First-principles data

[DFT-HSE06] IrAsTe (P213): electronic permittivity = 15.6, refractive index = 3.94, birefringence = 0.000, reflectance below the gap = 0.355, electronic polarisability = 11.8 Å³ per formula unit
[DFT-r2SCAN] ScAgTe2O8 (Cmmm), at 300 K: frequency below which heat is carried in 100 nm grains (50%) = 92 cm-1, frequency below which heat is carried in 100 nm grains (90%) = 252 cm-1
[DFT-r2SCAN] Nb2Ba6O11 (P1) (remark: signs depend on the cell's orientation): piezoelectric strain coefficient (d31) = -0.4 pC/N, piezoelectric strain coefficient (d32) = 0.5 pC/N, piezoelectric strain coefficient (d33) = -0.2 pC/N, piezoelectric strain coefficient (d34) = 1.6 pC/N, piezoelectric strain coefficient (d35) = -0.5 pC/N, piezoelectric strain coefficient (d36) = 0.4 pC/N
[DFT-HSE06] La3NbO7 (Cmcm): electronic permittivity = 4.36, refractive index = 2.09, birefringence = 0.021, reflectance below the gap = 0.124, electronic polarisability = 20.8 Å³ per formula unit
[r2SCAN and r2SCAN+rVV10] GaInTe3 (Cc): refractive indices for light polarised (along b) = 3.024, refractive indices for light polarised (at θ = 73° from z and φ = 180° from x) = 3.077, refractive indices for light polarised (at θ = 17° from z and φ = 0° from x) = 3.196
[DFT-r2SCAN] Al2Mg3N4 (C2/c), at 300 K: lattice thermal conductivity = 9.2 W/(m K), isotopically pure lattice thermal conductivity = 9.3 W/(m K), lattice thermal conductivity in 100 nm grains = 6.2 W/(m K), lattice thermal diffusivity = 3.5 mm²/s, isochoric heat capacity = 2.67 MJ/(m³ K), heat capacity weighted anharmonic linewidth percent of frequency = 1.9
[r2SCAN+U] Ga2Mn3O8 (C2/m): net magnetic moment = 0.00 μB per atom
[r2SCAN+rVV10] Sn2Ca3S7 (P63): mean phonon frequency (Ca) = 174 cm-1, mean phonon frequency (Sn) = 143 cm-1, mean phonon frequency (S) = 226 cm-1
[DFT-r2SCAN] wurtzite-derived Mg2SbN3 (Cmc21): nearest neighbours (Sb–N) = 1.95 Å, nearest neighbours (Mg–N) = 2.07 Å
[DFT-r2SCAN] Sc2Pr2BaO7 (P42/mnm), at 600 K: lattice thermal conductivity = 2.3 W/(m K), isotopically pure lattice thermal conductivity = 2.3 W/(m K), lattice thermal conductivity in 100 nm grains = 2.0 W/(m K), lattice thermal diffusivity = 0.85 mm²/s, isochoric heat capacity = 2.72 MJ/(m³ K), heat capacity weighted anharmonic linewidth percent of frequency = 5.9
[DFT-r2SCAN] luberoite (Pt5Se4): rms displacement at 298 K (Pt, a) = 0.065 Å, rms displacement at 298 K (Pt, b) = 0.068 Å, rms displacement at 298 K (Pt, c) = 0.068 Å, rms displacement at 298 K (Se, a) = 0.071 Å, rms displacement at 298 K (Se, b) = 0.073 Å, rms displacement at 298 K (Se, c) = 0.069 Å
[r2SCAN + SOC] cubic antiperovskite SnBa3O (remark: The undoped crystal's own electrons and holes change the coefficient by 10 μV/K or more up to 10¹⁹ per cm³ at 300 K, up to 10²⁰ at 600 K and up to 10²⁰ at 900 K, and the second set's often at heavier doping and lower temperature too. Those values hang on the overlap, and on giving electrons and holes the same relaxation time. r2SCAN can close a real gap. HSE06 gives these bands a gap of 0.04 eV): undoped Seebeck coefficient (300 K) = -3 μV/K, undoped Seebeck coefficient (600 K) = 32 μV/K, undoped Seebeck coefficient (900 K) = 38 μV/K